First-principles data

formula  symmetry  system  method  remark  result
tantalum hemicarbide  P-3m1  chlorine at an interstitial site, most stable site, Cl takes a site of C and pushes that atom out, Cl next to 6 Ta, host C displaced off the lattice sites  r²SCAN  -  shortest Cl-Ta distance 2.36 Å; distance of Cl from the nearest ideal C site (a vacated one) 0.01 Å
clean monoclinic HfO2(-111) slab  -  N atom (in C6H18N3Sn; bonded to 2 C and Sn) of the adsorbed product of the step Sn(NMe2)4 → Sn(NMe2)3* + NMe2*, coverage 0.76 per nm²  r²SCAN+rVV10  the product may have lower forms  bond length N-C 1.45 Å; bond length N-Sn 2.03 Å; height above the adsorbate-free surface's top heavy atom 2.9 Å
reaction CoCp(CO)2* → CoCp(CO)* + CO* on Si-terminated CoSi2(111) precovered with 8.1 Cl per nm²  -  1.49 nm² cell  rev-vdW-DF2  this method missed its lab check on clean surfaces' barriers; the surface itself rearranges  activation barrier from the adsorbed reactant 1.53 eV; energy of the transition state relative to the gas-phase reactant 1.06 eV
amorphous Ga2O3 (a-Ga2O3)  -  O atom (bonded to 3 Ga; 2.92 Å from the defect) at interstitial H (charge -1; as H on metal; nearest metals Ga at 1.5 Å, Ga at 2.4 Å, Ga at 3.1 Å, Ga at 3.2 Å and Ga at 3.3 Å)  HSE06 on r²SCAN geometries  such values missed their lab check; a learned potential made the glass; usually not the lowest form at this charge  quadrupole coupling C_Q of ¹⁷O 5.00 MHz
interface-adjacent O vacancy for o-Hf0.5Zr0.5O2(100) on a-SiO2  -  5.9 Å into the orthorhombic Hf0.5Zr0.5O2 from interface 1  r²SCAN  one site in one model; shallow levels aren't counted  stable charge with the Fermi level at the VBM of orthorhombic Hf0.5Zr0.5O2 2 e; stable charge with the Fermi level at the CBM of orthorhombic Hf0.5Zr0.5O2 -2 e
bare tetragonal SrTiO3(001), TiO2-ended  -  ordered monolayer of the phosphonic acid C8H19O3P (R-PO(OH)2 → RPO3H* + H*, R = octyl, H* on a surface anion)  r²SCAN+rVV10 on rev-vdW-DF2 geometries  not checked against measurements; a small difference, which magnifies errors; at one density or more, a proton has passed between the heads, so the equation gives their average form  reaction energy per added molecule (on going from 3.30 to 4.95 per nm², negative if favourable) -1.9 eV
β-Si3N4(0001) with respective NH2 and NH surface densities of 6.0 and 6.0 nm⁻²  -  reaction N-H* + TiBr4 → N-TiBr3* + HBr (first ligand exchange), 1.50 nm² cell  transition-state theory on HSE06-D3(BJ)//r²SCAN+rVV10  r2SCAN+rVV10 missed its lab check on barriers; a lower path may exist  log10 of the rate constant of crossing the barrier in s⁻¹ (from an intermediate, 400 °C) 5.6
a shorted capacitor of wurtzite Al0.67Sc0.33N (0001) between Ti-ended TiN(111) electrodes  -  8 cation planes thick, ordered alloy with zigzag chains of the rarer cation, rock-salt TiN strained to fit the film, abrupt single-domain model, with Mo in place of the metal of the electrode's first plane at its top interface, at the top electrode  RPBE on r²SCAN+rVV10 geometries  the same calculation in r2SCAN+rVV10 missed its lab check; the electrode is strained by up to 5.6%; an electrode reconstructed; includes any change in the interface's bonding  change in the electron barrier on polarization switching (pointing away from the electrode minus toward it) -0.76 eV